DFT results

triclinic Y3PtGa3 in P-1, No. 2, neutral Pt-on-Ga antisite (next to 1 Ga and 3 Pt), 28-atom supercell, referenced to the pure elements by DFT (PBEsol) → formation enthalpy -0.19 eV
orthorhombic CoFeNiO4 in Imma, No. 74, neutral Ni vacancy, 28-atom supercell, referenced to the pure elements by r2SCAN meta-GGA → formation enthalpy 2.68 eV
hexagonal Hf6Zr2Mn in P-62m, No. 189, neutral Hf-on-Zr antisite, 27-atom supercell, referenced to the pure elements by PET-OMat-S (machine-learned potential) → formation enthalpy -0.03 eV
monoclinic CoPt4Ni3Si8 in Pm, No. 6, neutral Pt vacancy (site 1 of 4), 32-atom supercell, referenced to the pure elements by DFT-LDA (remark: doubtful: it includes the strain energy of another functional's geometry) → formation enthalpy 2.43 eV
orthorhombic YScN2 in Pmmm, No. 47, neutral N vacancy (next to 2 Sc and 4 Y), 24-atom supercell, referenced to the pure elements by HSE06 hybrid DFT (remark: doubtful: it includes the strain energy of another functional's geometry) → formation enthalpy 3.64 eV
tetragonal Mg3Pt12Ag in P4/mmm, No. 123, neutral Mg-on-Pt antisite (site 3 of 5), 32-atom supercell, referenced to the pure elements by DFT (PBEsol) → formation enthalpy -0.66 eV
hexagonal BaPd6Si4 in P-6m2, No. 187, neutral Si self-interstitial, 33-atom supercell, referenced to the pure elements by r2SCAN meta-GGA → formation enthalpy 2.03 eV
cubic NaBaHgBi in F-43m, No. 216, neutral Hg vacancy, 32-atom supercell, referenced to the pure elements by HSE06 hybrid DFT (remark: doubtful: it includes the strain energy of another functional's geometry) → formation enthalpy 0.33 eV
tetragonal SrZnSb2 in P4/nmm, No. 129, neutral Sb vacancy (8-fold site), 32-atom supercell, referenced to the pure elements by r2SCAN meta-GGA (remark: doubtful) → formation enthalpy 1.25 eV
monoclinic PtPdS4 in P2_1/c, No. 14, neutral S vacancy (next to 2 Pd and 1 S), 24-atom supercell, referenced to the pure elements by SCAN+rVV10 (remark: doubtful: it includes the strain energy of another functional's geometry) → formation enthalpy 2.39 eV
triclinic MnCr2Se4 in P-1, No. 2, neutral Se self-interstitial, 28-atom supercell, referenced to the pure elements by optPBE-vdW (remark: doubtful: it includes the strain energy of another functional's geometry) → formation enthalpy 3.64 eV
ZrTiMo2Si4 in Pmm2, neutral Si vacancy (next to 3 Mo, 6 Si, 2 Ti and 1 Zr), 32-atom cell, from the pure elements by DFT (PBEsol) → formation enthalpy 2.99 eV
Ge2SiC in Pm, neutral Ge vacancy (site 2 of 6), 24-atom cell, from the pure elements by DFT-LDA (remark: doubtful: it includes the strain energy of another functional's geometry) → formation enthalpy 0.71 eV
tetragonal LaInO in P4/nmm, No. 129, neutral In-on-La antisite, 24-atom supercell, referenced to the pure elements by r2SCAN meta-GGA → formation enthalpy 4.32 eV
trigonal PdNi5PtGe4 in P3m1, No. 156, neutral Ni vacancy (next to 6 Ge, 4 Ni and 1 Pt), 33-atom supercell, referenced to the pure elements by PET-OMat-S (machine-learned potential) → formation enthalpy 0.73 eV
trigonal Pu2O2S (plutonium(III) oxysulfide) in P-3m1, No. 164, neutral S vacancy, 30-atom supercell, referenced to the pure elements by MACE-MPA-0 (machine-learned potential) → formation enthalpy 3.50 eV